Computed values

Formula & Symmetry & System & Method & Result \\
\hline
VFe4AlSi2 & R-3m & (10-11) surface, ending in Al over Fe and, on the other side, ending in Fe over Si, Fe and V & r²SCAN & mean surface energy 3.38 J/m²; mean tensile surface stress averaged over directions 2.6 N/m \\
(10-11) CaNi4B surface & P6/mmm, No. 191 & top layer Ca, then Ni and, on the other side, top layer Ni, then Ni and 2 Ni & r²SCAN & mean surface energy 1.91 J/m²; mean tensile surface stress averaged over directions 1.3 N/m \\
(10-11) MnNi4Ga3 surface & R-3m, No. 166 & top layer half a plane of Ni, then Mn and, on the other side, top layer half a plane of Ni, then Ga, Ni, Ga, Ni and Ga & r²SCAN & mean surface energy 1.85 J/m²; mean tensile surface stress averaged over directions 2.1 N/m \\
(110) AgZn2AlTe4 surface & I-42m, No. 121 & top layer AgAlTe2, then Te and, on the other side, top layer Te, then 2 Zn & r2SCAN+rVV10 & mean surface energy 0.44 J/m²; mean tensile surface stress averaged over directions 0.4 N/m \\
(11-21) ZrNiAl-type LaPdSn surface & - & top layer PdSn, then La and, on the other side, top layer 2 Pd, then 2 La & r²SCAN & mean surface energy 0.96 J/m²; mean tensile surface stress averaged over directions 1.4 N/m \\
(101) TiAu2 surface & I4/mmm, No. 139 & top layer half a plane of Au, then Au and, on the other side, top layer half a plane of Au, then Ti & r²SCAN & mean surface energy 1.87 J/m²; mean tensile surface stress averaged over directions 1.1 N/m \\
(111) CsCl-type PdBe surface & - & top layer Be, then Pd and, on the other side, top layer Pd, then Be & r²SCAN & mean surface energy 2.10 J/m²; mean tensile surface stress averaged over directions 1.7 N/m \\
CaPd4Ag & F-43m & (110) surface, ending in 2 Pd over CaPd2Ag and, on the other side, ending in CaPd2Ag over 2 Pd & r²SCAN & mean surface energy 1.35 J/m²; mean tensile surface stress averaged over directions 1.2 N/m \\
Ti3O5 & C2/m & (001) surface, ending in half a plane of TiO over O & r²SCAN & mean surface energy 1.02 J/m²; mean tensile surface stress averaged over directions 1.0 N/m \\
(111) Li23Sr6 surface & Fm-3m, No. 225 & top layer Li, then 3 Li and, on the other side, top layer 3 Li, then 3 Sr & r²SCAN & mean surface energy 0.47 J/m²; mean tensile surface stress averaged over directions 0.3 N/m \\
(011) La5AuSe4 surface & Immm, No. 71 & top layer Au, then La and, on the other side, top layer La, then Se, La, Se, La, Se, La and Se & r2SCAN+rVV10 & mean surface energy 1.04 J/m²; mean tensile surface stress averaged over directions 0.7 N/m \\
(101) LaTiNbIr2 surface & I-4m2, No. 119 & top layer half a plane of La, then Ti and, on the other side, top layer half a plane of La, then Nb & r²SCAN & mean surface energy 1.91 J/m²; mean tensile surface stress averaged over directions 2.3 N/m \\
(110) Ag2Al2Te3Se surface & C2, No. 5 & top layer Ag, then Te and, on the other side, top layer Te, then Al, Te and Al & r2SCAN+rVV10 & mean surface energy 0.44 J/m²; mean tensile surface stress averaged over directions 0.3 N/m \\
(0001) SrAg5 surface & P6/mmm, No. 191 & top layer SrAg2, then 3 Ag and, on the other side, top layer 3 Ag, then SrAg2 & r²SCAN & mean surface energy 0.85 J/m²; mean tensile surface stress averaged over directions 0.7 N/m \\
(001) Sr2Ti2As2OF2 surface & I4/mmm, No. 139 & top layer half a plane of Sr, then 2 F and, on the other side, top layer half a plane of Sr, then As & r²SCAN & mean surface energy 1.04 J/m²; mean tensile surface stress averaged over directions -0.4 N/m \\
(001) CsCuUSe3 surface & Cmcm, No. 63 & top layer Se, then U and, on the other side, top layer CsCuSe, then Se & r2SCAN+rVV10 & mean surface energy 0.60 J/m²; mean tensile surface stress averaged over directions 0.0 N/m \\
(001) SrPt2Al2 surface & I4/mmm, No. 139 & top layer Pt, then 2 Al and, on the other side, top layer Sr, then Pt & r²SCAN & mean surface energy 1.17 J/m²; mean tensile surface stress averaged over directions 0.7 N/m \\
(001) ordered RhIn0.75Ga0.25 surface & P4/mmm, No. 123 & top layer half a plane of In, then Rh and, on the other side, top layer half a plane of In, then Rh and Ga & r²SCAN & mean surface energy 1.59 J/m²; mean tensile surface stress averaged over directions 0.7 N/m \\
Ag2CdSiSe3S & Cm & (001) surface, ending in half a plane of Ag over 2 Se and, on the other side, ending in half a plane of Ag over Se & r2SCAN+rVV10 & mean surface energy 0.39 J/m²; mean tensile surface stress averaged over directions 0.0 N/m \\
Ba2SmNbO6 & Fm-3m & (100) surface, ending in SmNbO4 over O and, on the other side, ending in O over 2 Ba & r²SCAN & mean surface energy 1.01 J/m²; filled surface states above valence top 0.57 eV; empty surface states below conduction bottom 0.19 eV; mean tensile surface stress averaged over directions 1.4 N/m \\
(110) Cd2SnSiP4 surface & I-4, No. 82 & top layer CdSiP2, then P and, on the other side, top layer P, then CdSn & r²SCAN & mean surface energy 0.74 J/m²; empty surface states below conduction bottom 0.48 eV; mean tensile surface stress averaged over directions 0.7 N/m \\
NiPd5 & P4/mmm & (001) surface, ending in Pd over Pd, Pd and Ni and, on the other side, ending in Pd over Pd and Ni & r²SCAN & mean surface energy 1.72 J/m²; mean tensile surface stress averaged over directions 2.0 N/m \\
(211) Tm3Ni6Al2 surface & Im-3m, No. 229 & top layer Ni6Al2, then 2 Tm and, on the other side, top layer 2 Tm, then 3 Ni & r²SCAN & mean surface energy 1.92 J/m²; mean tensile surface stress averaged over directions 0.8 N/m \\
(111) NdNiC2 surface & Amm2, No. 38 & top layer C, then C and Nd and, on the other side, top layer Ni, then Nd & r²SCAN & mean surface energy 1.34 J/m²; mean tensile surface stress averaged over directions 0.2 N/m \\